Computed values

Calculations on YInO3 (Pm) with LDA (remark: doubtful: it includes the strain energy of another functional's geometry) yield an energy of mixing from Y2O3 and In2O3 in the P21/m structure of 25.55 meV/atom.